Computed values

With r²SCAN, we obtain for yttrium nickel carbide (YNiC2) in Amm2 an electric field gradient Vzz at C of -2.87 ×10²¹ V/m² and a C quadrupolar asymmetry parameter ηQ of 0.28.
With r²SCAN, we obtain for SrSiP2 in I-42d an electric field gradient Vzz at P of 5.78 ×10²¹ V/m² and a P quadrupolar asymmetry parameter ηQ of 0.53.
With r²SCAN, we obtain for intermetallic Ti3NbAl2 in P-3m1 an electric field gradient Vzz at Nb of 4.05 ×10²¹ V/m², a Nb quadrupolar asymmetry parameter ηQ of 0.00, an abs(CQ) for Nb of 31.3 MHz, a maximum niobium nuclear quadrupole resonance (NQR) frequency of 5.22 MHz, an electric field gradient Vzz at Al of 0.71 ×10²¹ V/m² and an Al quadrupolar asymmetry parameter ηQ of 0.00.
With r²SCAN, we obtain for sodium beryllium sulfide (Na2BeS2) in Ibam an electric field gradient Vzz at Na of -0.63 ×10²¹ V/m², a Na quadrupolar asymmetry parameter ηQ of 0.43, an abs(CQ) for Na of 1.60 MHz, a maximum sodium nuclear quadrupole resonance (NQR) frequency of 0.823 MHz, an electric field gradient Vzz at Be of 0.006 ×10²¹ V/m² and a Be quadrupolar asymmetry parameter ηQ of 0.54.
With r²SCAN+rVV10, we obtain for C9H5Cl3N2O in P21/c an electric field gradient Vzz at O of 16.5 ×10²¹ V/m², an O quadrupolar asymmetry parameter ηQ of 0.21, an abs(CQ) for O of 10.2 MHz and a maximum oxygen nuclear quadrupole resonance (NQR) frequency of 3.04 MHz.
Calculations on intermetallic Y6Cu5Ga in Cmmm with r²SCAN yield an electric field gradient Vzz at Ga of -1.40 ×10²¹ V/m², a Ga quadrupolar asymmetry parameter ηQ of 0.47, an abs(CQ) for Ga of 5.81 MHz and a maximum gallium nuclear quadrupole resonance (NQR) frequency of 3.01 MHz.
With r²SCAN, we obtain for Y3Ag4Ga2 in C2/m an electric field gradient Vzz at Ga of 9.97 ×10²¹ V/m², a Ga quadrupolar asymmetry parameter ηQ of 0.10, an abs(CQ) for Ga of 41.2 MHz and a maximum gallium nuclear quadrupole resonance (NQR) frequency of 20.6 MHz.
With r²SCAN+U, we obtain for thallium manganese neptunium chloride (TlMnNpCl6) in P-31c an electric field gradient Vzz at Cl of -4.74 ×10²¹ V/m², a Cl quadrupolar asymmetry parameter ηQ of 0.61, an abs(CQ) for Cl of 9.37 MHz and a maximum chlorine nuclear quadrupole resonance (NQR) frequency of 4.97 MHz.
With r²SCAN, we obtain for intermetallic Ba2Ca4Rh in I4/mmm an electric field gradient Vzz at Ba of 0.51 ×10²¹ V/m², a Ba quadrupolar asymmetry parameter ηQ of 0.00, an abs(CQ) for Ba of 2.90 MHz, a maximum barium nuclear quadrupole resonance (NQR) frequency of 1.45 MHz, an electric field gradient Vzz at Rh of 2.93 ×10²¹ V/m² and a Rh quadrupolar asymmetry parameter ηQ of 0.00.
With r²SCAN+U, we obtain for KFeSe2O8 in C2/m an electric field gradient Vzz at Se of -6.00 ×10²¹ V/m² and a Se quadrupolar asymmetry parameter ηQ of 0.28.
Calculations on thallium bismuth zirconium selenide (Tl3Bi3ZrSe8) in R-3m with r²SCAN+rVV10 yield an electric field gradient Vzz at Zr of 0.67 ×10²¹ V/m², a Zr quadrupolar asymmetry parameter ηQ of 0.00, an abs(CQ) for Zr of 2.85 MHz and a maximum zirconium nuclear quadrupole resonance (NQR) frequency of 0.855 MHz.
With r²SCAN, we obtain for intermetallic Y2Au4InAl3 in P-4m2 an electric field gradient Vzz at Y of 3.59 ×10²¹ V/m², an Y quadrupolar asymmetry parameter ηQ of 0.15, an electric field gradient Vzz at In of -2.40 ×10²¹ V/m², an In quadrupolar asymmetry parameter ηQ of 0.00, an abs(CQ) for In of 44.9 MHz and a maximum indium nuclear quadrupole resonance (NQR) frequency of 7.48 MHz.
Calculations on samarium beryllium chromium sulfide (Sm3BeCrS7) in P63 with r²SCAN yield an electric field gradient Vzz at Be of 0.096 ×10²¹ V/m², a Be quadrupolar asymmetry parameter ηQ of 0.00, an abs(CQ) for Be of 0.123 MHz, a maximum beryllium nuclear quadrupole resonance (NQR) frequency of 0.062 MHz, an electric field gradient Vzz at Cr of -1.02 ×10²¹ V/m² and a Cr quadrupolar asymmetry parameter ηQ of 0.00.
Calculations on Sc3AsN in Cmcm with r²SCAN yield an electric field gradient Vzz at As of -6.83 ×10²¹ V/m², an As quadrupolar asymmetry parameter ηQ of 0.07, an abs(CQ) for As of 51.3 MHz, a maximum arsenic nuclear quadrupole resonance (NQR) frequency of 25.7 MHz, an electric field gradient Vzz at N of -1.39 ×10²¹ V/m² and a N quadrupolar asymmetry parameter ηQ of 0.52.
With r²SCAN, we obtain for ZrMoFe4 in F-43m an electric field gradient Vzz at Zr of 0.00 ×10²¹ V/m², an electric field gradient Vzz at Mo of 0.00 ×10²¹ V/m², an electric field gradient Vzz at Fe of -4.55 ×10²¹ V/m² and a Fe quadrupolar asymmetry parameter ηQ of 0.00.
Calculations on intermetallic HfFeZn2 in Cmcm with r²SCAN yield an electric field gradient Vzz at Hf of -6.90 ×10²¹ V/m², a Hf quadrupolar asymmetry parameter ηQ of 0.64, an abs(CQ) for Hf of 562 MHz, a maximum hafnium nuclear quadrupole resonance (NQR) frequency of 115 MHz, an electric field gradient Vzz at Fe of 2.74 ×10²¹ V/m² and a Fe quadrupolar asymmetry parameter ηQ of 0.13.
Calculations on Na6U2Mo4O21 in P-1 with r²SCAN yield an electric field gradient Vzz at U of 81.0 ×10²¹ V/m² and a U quadrupolar asymmetry parameter ηQ of 0.75.
With r²SCAN, we obtain for intermetallic Ca2Cu4Ga3 in Cmce an electric field gradient Vzz at Ca of 1.17 ×10²¹ V/m², a Ca quadrupolar asymmetry parameter ηQ of 0.57, an abs(CQ) for Ca of 1.16 MHz and a maximum calcium nuclear quadrupole resonance (NQR) frequency of 0.239 MHz.
Calculations on magnesium titanium vanadium oxide (Mg14TiVO16) in P4/mmm with r²SCAN+U yield an electric field gradient Vzz at Ti of 5.37 ×10²¹ V/m², a Ti quadrupolar asymmetry parameter ηQ of 0.55, an abs(CQ) for Ti of 32.1 MHz, a maximum titanium nuclear quadrupole resonance (NQR) frequency of 6.65 MHz, an electric field gradient Vzz at V of -0.60 ×10²¹ V/m² and a V quadrupolar asymmetry parameter ηQ of 0.03.
With r²SCAN, we obtain for intermetallic Y3Rh2IrIn3 in P-62m an electric field gradient Vzz at Y of 1.52 ×10²¹ V/m², an Y quadrupolar asymmetry parameter ηQ of 0.90, an electric field gradient Vzz at Rh of 11.0 ×10²¹ V/m², a Rh quadrupolar asymmetry parameter ηQ of 0.00, an electric field gradient Vzz at In of 3.01 ×10²¹ V/m² and an In quadrupolar asymmetry parameter ηQ of 0.94.
Calculations on cerium hafnium oxide (CeHf3O8) in P1 with r²SCAN yield an electric field gradient Vzz at Ce of 9.17 ×10²¹ V/m² and a Ce quadrupolar asymmetry parameter ηQ of 0.90.
Calculations on lanthanum iridium palladium antimonide (La2Ir3PdSb4) in P-4m2 with r²SCAN yield an electric field gradient Vzz at La of -2.11 ×10²¹ V/m², a La quadrupolar asymmetry parameter ηQ of 0.15, an abs(CQ) for La of 10.5 MHz, a maximum lanthanum nuclear quadrupole resonance (NQR) frequency of 2.24 MHz, an electric field gradient Vzz at Pd of 1.35 ×10²¹ V/m² and a Pd quadrupolar asymmetry parameter ηQ of 0.00.
Calculations on intermetallic Ba2Pd2In in Fdd2 with r²SCAN yield an electric field gradient Vzz at Ba of -10.6 ×10²¹ V/m², a Ba quadrupolar asymmetry parameter ηQ of 0.64, an abs(CQ) for Ba of 60.4 MHz, a maximum barium nuclear quadrupole resonance (NQR) frequency of 32.2 MHz, an electric field gradient Vzz at Pd of -9.43 ×10²¹ V/m² and a Pd quadrupolar asymmetry parameter ηQ of 0.79.
Calculations on apatite-type barium chloroarsenate with r²SCAN yield an electric field gradient Vzz at As of 1.30 ×10²¹ V/m², an As quadrupolar asymmetry parameter ηQ of 0.02, an abs(CQ) for As of 9.77 MHz, a maximum arsenic nuclear quadrupole resonance (NQR) frequency of 4.89 MHz, an electric field gradient Vzz at Cl of 2.52 ×10²¹ V/m² and a Cl quadrupolar asymmetry parameter ηQ of 0.00.